DFT results

## AsS3 (I2_13, no. 199)
r2SCAN+rVV10, without spin-orbit coupling, averaged at 300 K, over all directions results
mean hole mass: 2.92 mₑ

## C2NTaTcW (P3m1, no. 156), point defect H_{i}
r2SCAN results
binding energy of one added H atom: -0.36 eV
volume that one added H atom takes up: 2.6 Å³
change of the cell's net moment with one H atom added: 0.00 μB

## MgO6SrTaY(01-1) (P-1, no. 2)
r2SCAN results
surface energy: 1.4 J/m²

## C2LuW (Fd-3m, no. 227)
r2SCAN results
volume: 12 Å³ per atom

## H3KSSi (P2_1/c, no. 14)
derived from HSE06, and from the study of self-trapping (r2SCAN+rVV10, with the carrier's self-interaction removed), with any spin-orbit correction results
calculated band gap, with any spin-orbit shift, less the depth of the self-trapped hole's level: 3.88 eV

## Al4C9Hf12 (P-31m, no. 162), neutral point defect V_{Al}, Al-rich chemical potentials
r2SCAN results
formation energy: -2.2 eV

## As2O7Zr (P2_1, no. 4)
r2SCAN results
electronic permittivity by r2SCAN: 2.92

## CPb2Zr2 (P-3m1, no. 164)
r2SCAN results
remark: the magnetic order is undecided
largest atomic moment: 0.04 μB
magnetisation: 0.03 T
size of the spin polarisation at Fermi level: 39 %

## Ac2N6V2Y (I4/mmm, no. 139)
r2SCAN results
bulk modulus: 160 GPa

## AlSc2Si2 (P4/mbm, no. 127), elements: metals
r2SCAN results
energy of the cheapest swap of two unlike atoms: 1.47 eV

## Co15IrPt56 (P-31m, no. 162)
r2SCAN results
formation energy: -0.1 eV per atom

## Al6As4CdSe4 (F-43m, no. 216)
r2SCAN+rVV10 results
density: 4.06 g/cm³
cohesive energy: 3.82 eV/atom

## AgIn2Mn2Rh3(001) (Pmmn, no. 59)
r2SCAN results
surface energy: 0.9 J/m²

## BiCu2S4Sb (Pm, no. 6)
r2SCAN+D4 results
volume: 21 Å³ per atom

## Mn3Pd2 (C2/m, no. 12)
r2SCAN+rVV10 results
bulk modulus: 130 GPa

## Ac3Se2Te2 (I2_13, no. 199)
r2SCAN+rVV10 results
bulk modulus: 60 GPa

## GdSnTaO6 (P21/c)
HSE06 results
calculated band gap: 4.7 eV

## LiLaBi4O12 (P21/m)
r2SCAN+rVV10 results
formation energy: -1.4 eV per atom

## Co2PdTe6 (P-31m)
r2SCAN+rVV10 results
formation energy: -0.2 eV per atom

## MgZnGa2Al2Te2Se6 (C2)
r2SCAN+rVV10 results
density: 4.61 g/cm³
energy above competing phases: 30 meV/atom
cohesive energy: 3.58 eV/atom

## O3Zr2(001) (P-4m2, no. 115)
r2SCAN results
work function: 3.2 eV

## Ba4Ta2S9 (P2/c)
G₀W₀@r2SCAN (with r2SCAN's spin-orbit coupling added) results
calculated least direct gap by G0W0 with spin-orbit coupling: 2.73 eV
calculated excess of the least direct gap over the band gap by G0W0 with spin-orbit coupling: 0.17 eV

## CN2Zn (I-42d, no. 122)
HSE06 results
formation energy: -0.1 eV per atom

## Ge2MoO6 (C2/c, no. 15)
r2SCAN+U results
shear modulus: 50 GPa
Young's modulus: 125 GPa